Relaxed structures from a DFT study of acetic acid adsorbed on fluorinated α-Al2O3(0001), with 5.1 terminal F and 5.1 bridging F per nm²

They can include metastable forms and reference structures, such as a clean host or a free molecule. Learned potentials proposed many of the starting structures, and made any amorphous part.

A slab (Al56C2F28H4O72), relaxed in r2SCAN+rVV10 with the first 42 atoms held:
162
Lattice="12.5758 0 0 -6.2879 10.891 0 0 0 32" pbc="T T F"
F 8.126 1.446 5.001
F 3.639 3.002 5.001
F -0.848 4.56 5
F 7.23 6.113 5.001
F 2.74 7.672 5
F -1.755 9.225 5
F 6.331 10.783 5
Al 0.031 0.167 6.603
Al 8.114 1.724 6.604
Al 3.624 3.28 6.603
Al -0.867 4.836 6.604
Al 7.217 6.391 6.604
Al 2.726 7.947 6.604
Al -1.766 9.503 6.603
F 8.436 0.029 7.319
F 3.944 1.585 7.319
F -0.547 3.14 7.318
F 7.538 4.697 7.318
F 3.046 6.253 7.318
F -1.444 7.808 7.318
F 6.639 9.364 7.318
O 11.106 0.622 7.385
O 1.325 1.072 7.357
O 6.614 2.178 7.385
O 9.409 2.628 7.357
O 2.123 3.734 7.385
O 4.918 4.184 7.357
O -2.368 5.29 7.385
O 0.427 5.74 7.357
O 5.716 6.846 7.385
O -4.065 7.295 7.357
O 1.225 8.402 7.385
O 4.02 8.852 7.357
O -3.267 9.957 7.385
O -0.472 10.407 7.357
Al 5.508 1.033 8.221
Al 1.017 2.589 8.221
Al 9.102 4.145 8.221
Al 4.61 5.701 8.221
Al 0.118 7.257 8.221
Al -4.372 8.813 8.221
Al 3.712 10.369 8.221
Al 2.665 0.471 8.54
Al 10.748 2.028 8.541
Al 6.257 3.584 8.543
Al 1.761 5.136 8.546
Al -2.727 6.692 8.544
Al 5.358 8.248 8.539
Al 0.865 9.803 8.543
O 4.291 0.11 9.469
O 6.814 0.526 9.488
O 9.612 0.898 9.466
O -0.202 1.665 9.47
O 2.323 2.082 9.488
O 5.12 2.456 9.468
O 7.883 3.218 9.466
O 10.408 3.633 9.49
O 0.624 4.01 9.473
O 3.39 4.777 9.47
O 5.914 5.196 9.485
O 8.714 5.566 9.463
O -1.101 6.333 9.471
O 1.423 6.747 9.488
O 4.219 7.124 9.467
O 6.98 7.896 9.456
O -3.064 8.311 9.481
O -0.27 8.679 9.471
O 2.493 9.443 9.469
O 5.015 9.861 9.488
O -4.76 10.239 9.466
Al 0.016 0.011 10.29
Al 8.103 1.566 10.288
Al 3.609 3.122 10.294
Al -0.89 4.679 10.313
Al 7.206 6.241 10.294
Al 2.707 7.784 10.291
Al -1.782 9.341 10.298
Al 5.377 1.032 10.818
Al 0.881 2.588 10.822
Al 8.969 4.144 10.829
Al 4.484 5.695 10.82
Al -0.028 7.247 10.829
Al -4.5 8.815 10.812
Al 3.582 10.362 10.815
O 8.357 0.134 11.645
O 11.156 0.51 11.63
O 6.661 2.072 11.632
O 2.169 3.624 11.632
O 7.45 4.808 11.626
O -2.311 5.168 11.629
O 5.763 6.737 11.63
O 8.282 7.178 11.613
O 1.271 8.288 11.629
O 6.563 9.479 11.643
O -3.216 9.858 11.63
O 1.105 0.932 11.652
O 3.868 1.695 11.656
O 9.188 2.48 11.654
O -0.628 3.244 11.671
O 4.697 4.039 11.654
O 0.203 5.593 11.656
O 2.968 6.359 11.654
O -1.536 7.913 11.663
O 3.798 8.707 11.655
O -0.692 10.266 11.652
Al 2.732 0.57 12.581
Al 10.815 2.118 12.585
Al 6.345 3.697 12.581
Al 1.819 5.234 12.575
Al -2.7 6.774 12.621
Al 5.438 8.341 12.562
Al 0.932 9.9 12.566
Al 12.473 0 12.879
Al 7.966 1.57 12.875
Al 3.48 3.12 12.885
Al -1.055 4.661 12.924
Al 7.101 6.228 12.893
Al 2.579 7.773 12.883
Al -1.913 9.338 12.889
O 6.879 0.414 13.732
O 2.373 1.977 13.74
O 5.968 5.092 13.729
F 8.664 5.786 13.651
O 1.474 6.64 13.738
O -3.016 8.226 13.749
O 5.08 9.746 13.731
F 9.548 0.967 13.776
O -0.421 1.5 13.771
F 5.036 2.569 13.822
O 7.665 3.077 13.772
O 10.448 3.492 13.786
F 0.543 4.116 13.822
O 3.166 4.631 13.764
O -1.312 6.19 13.774
F 4.135 7.232 13.828
O 6.757 7.75 13.755
F -0.34 8.796 13.806
O 2.268 9.287 13.764
F -4.831 10.347 13.801
O -2.207 10.862 13.771
Al 5.379 0.883 14.491
Al 0.866 2.425 14.506
Al 4.467 5.538 14.497
Al -0.027 7.1 14.509
Al -4.525 8.64 14.518
Al 3.573 10.192 14.462
Al 8.993 3.688 14.789
F 8.913 4.898 15.92
O 8.983 2.281 15.996
F 5.494 1.174 16.103
F 0.828 2.657 16.123
F 4.483 5.723 16.122
F -0.002 7.391 16.116
F -4.582 8.943 16.121
F 3.571 10.356 16.113
H 6.765 3.496 16.923
C 8.355 2.11 17.071
H 9.099 0.394 17.21
O 8.505 1.002 17.719
C 7.446 3.105 17.678
H 8.043 3.951 18.025
H 6.89 2.659 18.496

A slab (Al56C2F28H4O72), relaxed in r2SCAN+rVV10 with the first 42 atoms held:
162
Lattice="12.5758 0 0 -6.2879 10.891 0 0 0 32" pbc="T T F"
F 8.126 1.446 5.001
F 3.639 3.002 5.001
F -0.848 4.56 5
F 7.23 6.113 5.001
F 2.74 7.672 5
F -1.755 9.225 5
F 6.331 10.783 5
Al 0.031 0.167 6.603
Al 8.114 1.724 6.604
Al 3.624 3.28 6.603
Al -0.867 4.836 6.604
Al 7.217 6.391 6.604
Al 2.726 7.947 6.604
Al -1.766 9.503 6.603
F 8.436 0.029 7.319
F 3.944 1.585 7.319
F -0.547 3.14 7.318
F 7.538 4.697 7.318
F 3.046 6.253 7.318
F -1.444 7.808 7.318
F 6.639 9.364 7.318
O 11.106 0.622 7.385
O 1.325 1.072 7.357
O 6.614 2.178 7.385
O 9.409 2.628 7.357
O 2.123 3.734 7.385
O 4.918 4.184 7.357
O -2.368 5.29 7.385
O 0.427 5.74 7.357
O 5.716 6.846 7.385
O -4.065 7.295 7.357
O 1.225 8.402 7.385
O 4.02 8.852 7.357
O -3.267 9.957 7.385
O -0.472 10.407 7.357
Al 5.508 1.033 8.221
Al 1.017 2.589 8.221
Al 9.102 4.145 8.221
Al 4.61 5.701 8.221
Al 0.118 7.257 8.221
Al -4.372 8.813 8.221
Al 3.712 10.369 8.221
Al 2.659 0.468 8.546
Al 10.747 2.025 8.543
Al 6.256 3.581 8.54
Al 1.763 5.136 8.543
Al -2.725 6.694 8.541
Al 5.358 8.252 8.542
Al 0.868 9.807 8.543
O 4.288 0.109 9.47
O 6.812 0.529 9.485
O 9.613 0.899 9.463
O -0.203 1.666 9.471
O 2.321 2.079 9.488
O 5.118 2.456 9.467
O 7.878 3.228 9.456
O 10.41 3.643 9.481
O 0.628 4.011 9.47
O 3.391 4.776 9.469
O 5.913 5.193 9.488
O 8.714 5.572 9.466
O -1.099 6.334 9.469
O 1.424 6.749 9.488
O 4.222 7.122 9.466
O 6.984 7.889 9.47
O -3.066 8.305 9.488
O -0.27 8.679 9.468
O 2.494 9.442 9.467
O 5.018 9.857 9.49
O -4.766 10.233 9.473
Al 0.008 0.011 10.313
Al 8.104 1.573 10.294
Al 3.605 3.117 10.291
Al -0.884 4.674 10.298
Al 7.202 6.234 10.29
Al 2.713 7.789 10.288
Al -1.781 9.346 10.294
Al 5.382 1.028 10.82
Al 0.87 2.579 10.829
Al 8.974 4.148 10.812
Al 4.48 5.695 10.815
Al -0.013 7.255 10.818
Al -4.509 8.812 10.822
Al 3.579 10.367 10.829
O 8.348 0.141 11.626
O 11.163 0.5 11.629
O 6.661 2.069 11.63
O 9.18 2.51 11.613
O 2.169 3.621 11.629
O 7.461 4.811 11.643
O -2.318 5.191 11.63
O 2.967 6.358 11.645
O 5.766 6.733 11.63
O 1.271 8.295 11.632
O -3.221 9.847 11.632
O 1.101 0.925 11.656
O 3.867 1.691 11.654
O -0.637 3.246 11.663
O 4.696 4.039 11.655
O 0.206 5.598 11.652
O 8.291 7.156 11.652
O -1.521 7.918 11.656
O 3.798 8.703 11.654
O 6.558 9.468 11.671
O -0.693 10.263 11.654
Al 2.718 0.566 12.575
Al 10.774 2.107 12.62
Al 6.336 3.673 12.562
Al 1.83 5.233 12.566
Al -2.658 6.793 12.581
Al 5.425 8.342 12.585
Al 0.956 9.92 12.58
Al 7.999 1.56 12.893
Al 3.477 3.105 12.883
Al -1.015 4.67 12.889
Al 7.083 6.224 12.879
Al 2.576 7.794 12.875
Al -1.91 9.344 12.886
Al 6.131 10.884 12.924
O 6.866 0.424 13.729
F 9.563 1.118 13.651
O 2.373 1.972 13.738
O 10.458 3.558 13.749
O 5.977 5.078 13.731
O 1.49 6.638 13.732
O -3.017 8.201 13.74
O -0.414 1.522 13.773
F 5.033 2.564 13.828
O 7.655 3.083 13.755
F 0.558 4.129 13.806
O 3.166 4.62 13.764
F 8.643 5.68 13.801
O -1.31 6.194 13.771
F 4.158 7.191 13.776
O 6.765 7.724 13.771
F -0.353 8.792 13.823
O 2.275 9.301 13.771
O 5.058 9.716 13.786
F -4.846 10.339 13.822
O -2.224 10.854 13.764
Al 5.366 0.871 14.497
Al 0.871 2.432 14.509
Al 8.95 3.973 14.518
Al 4.471 5.525 14.462
Al -0.012 7.106 14.491
Al -4.524 8.649 14.506
Al 3.603 9.913 14.788
F 9.811 0.231 15.921
O 3.593 8.506 15.994
F 5.382 1.054 16.122
F 0.896 2.724 16.116
F 8.892 4.276 16.121
F 4.467 5.691 16.113
F 0.101 7.395 16.103
F -4.562 8.88 16.123
H 1.378 9.733 16.904
C 2.958 8.335 17.066
H 3.705 6.621 17.212
O 3.107 7.229 17.717
C 2.043 9.328 17.666
H 2.639 10.167 18.032
H 1.471 8.879 18.47

A slab (Al56C2F28H4O72), relaxed in r2SCAN+rVV10 with the first 42 atoms held:
162
Lattice="12.5758 0 0 -6.2879 10.891 0 0 0 32" pbc="T T F"
F 8.126 1.446 5.001
F 3.639 3.002 5.001
F -0.848 4.56 5
F 7.23 6.113 5.001
F 2.74 7.672 5
F -1.755 9.225 5
F 6.331 10.783 5
Al 0.031 0.167 6.603
Al 8.114 1.724 6.604
Al 3.624 3.28 6.603
Al -0.867 4.836 6.604
Al 7.217 6.391 6.604
Al 2.726 7.947 6.604
Al -1.766 9.503 6.603
F 8.436 0.029 7.319
F 3.944 1.585 7.319
F -0.547 3.14 7.318
F 7.538 4.697 7.318
F 3.046 6.253 7.318
F -1.444 7.808 7.318
F 6.639 9.364 7.318
O 11.106 0.622 7.385
O 1.325 1.072 7.357
O 6.614 2.178 7.385
O 9.409 2.628 7.357
O 2.123 3.734 7.385
O 4.918 4.184 7.357
O -2.368 5.29 7.385
O 0.427 5.74 7.357
O 5.716 6.846 7.385
O -4.065 7.295 7.357
O 1.225 8.402 7.385
O 4.02 8.852 7.357
O -3.267 9.957 7.385
O -0.472 10.407 7.357
Al 5.508 1.033 8.221
Al 1.017 2.589 8.221
Al 9.102 4.145 8.221
Al 4.61 5.701 8.221
Al 0.118 7.257 8.221
Al -4.372 8.813 8.221
Al 3.712 10.369 8.221
Al 2.664 0.471 8.541
Al 10.747 2.027 8.541
Al 6.258 3.583 8.545
Al 1.763 5.137 8.544
Al -2.728 6.693 8.543
Al 5.359 8.248 8.539
Al 0.865 9.804 8.543
O 4.291 0.112 9.469
O 6.814 0.527 9.491
O 9.611 0.899 9.467
O -0.202 1.666 9.469
O 2.323 2.083 9.49
O 5.121 2.456 9.471
O 7.883 3.218 9.469
O 10.408 3.632 9.486
O 0.626 4.011 9.47
O 3.392 4.776 9.47
O 5.915 5.195 9.487
O 8.712 5.565 9.463
O -1.1 6.335 9.466
O 1.424 6.747 9.486
O 4.221 7.123 9.466
O 6.979 7.896 9.457
O -3.065 8.311 9.48
O -0.271 8.68 9.47
O 2.492 9.443 9.468
O 5.014 9.862 9.488
O -4.762 10.24 9.466
Al 0.014 0.012 10.29
Al 8.103 1.567 10.293
Al 3.611 3.122 10.298
Al -0.89 4.68 10.301
Al 7.204 6.241 10.297
Al 2.709 7.783 10.288
Al -1.784 9.343 10.296
Al 5.377 1.033 10.822
Al 0.884 2.589 10.819
Al 8.968 4.145 10.83
Al 4.488 5.691 10.823
Al -0.027 7.249 10.826
Al -4.504 8.816 10.811
Al 3.581 10.363 10.815
O 8.357 0.133 11.649
O 11.152 0.514 11.629
O 6.663 2.071 11.643
O 2.171 3.623 11.634
O 7.453 4.8 11.639
O -2.307 5.177 11.611
O 2.97 6.358 11.65
O 5.766 6.733 11.631
O 8.28 7.178 11.61
O 1.27 8.288 11.627
O 6.558 9.48 11.644
O -3.22 9.858 11.626
O 1.103 0.935 11.655
O 3.866 1.695 11.659
O 9.186 2.481 11.656
O -0.624 3.248 11.661
O 4.701 4.037 11.659
O 0.206 5.595 11.651
O -1.535 7.916 11.661
O 3.797 8.707 11.652
O -0.694 10.264 11.65
Al 2.728 0.57 12.583
Al 10.813 2.132 12.577
Al 6.352 3.687 12.605
Al 1.826 5.234 12.574
Al -2.701 6.779 12.611
Al 5.435 8.338 12.566
Al 0.928 9.898 12.565
Al 12.464 0.002 12.878
Al 7.966 1.557 12.886
Al 3.485 3.121 12.89
Al -1.045 4.678 12.898
Al 7.103 6.224 12.899
Al 2.581 7.772 12.877
Al -1.917 9.339 12.886
F 8.678 5.788 13.64
O 6.87 0.404 13.735
O 2.369 1.983 13.75
O 5.973 5.088 13.739
O 1.478 6.64 13.734
O -3.019 8.227 13.746
O 5.072 9.748 13.733
F 9.541 0.966 13.789
O -0.432 1.506 13.767
F 5.043 2.565 13.824
O 7.682 3.046 13.81
O 10.453 3.527 13.758
F 0.549 4.124 13.811
O 3.171 4.633 13.766
O -1.312 6.195 13.765
F 4.143 7.235 13.809
O 6.758 7.75 13.755
F -0.346 8.793 13.817
O 2.261 9.281 13.762
F -4.839 10.351 13.801
O -2.215 10.862 13.763
Al 5.37 0.872 14.505
Al 0.854 2.436 14.492
Al 4.471 5.542 14.505
Al -0.024 7.099 14.501
Al -4.526 8.643 14.517
Al 3.561 10.186 14.463
Al 9.009 3.705 14.79
F 8.677 4.895 15.899
O 9.462 2.404 16.029
F 5.393 1.114 16.121
F 0.706 2.689 16.107
F 4.429 5.799 16.118
F -0.025 7.307 16.123
F -4.581 8.955 16.119
F 3.546 10.341 16.114
H -1.352 4.237 17.025
C 10.088 2.466 17.117
H 10.053 0.593 17.235
C -2.001 3.719 17.734
O 10.344 1.378 17.765
H 9.728 4.379 17.92
H -1.45 3.504 18.643
